DFT results

When HfTi₂AlN (Cmcm) is calculated with r2SCAN+SOC (remark: doubtful: it includes the strain energy of another functional's geometry), the ΔH_f is -1.08 eV per atom. We ran PET-OMat-S (machine-learned potential) on Sn at the Al position (Sn_Al) in cubic Laves phase TbAl₂ (substituted fraction x = 1/16) and found that its substitutional energy is 0.22 eV. We ran BEEF-vdW on La₂H₄BrCl (P2/m) and found that its ΔH_f is -1.22 eV per atom. When Fe2IrRh6 (C2/m) is calculated with r2SCAN+rVV10, the electronic density of states near the Fermi level (within about 0.2 eV) is 1.162 states/eV per atom, the spin polarisation of the electronic states near the Fermi level is 19.11 % and the maximum site-projected spin moment is 3.286 μB.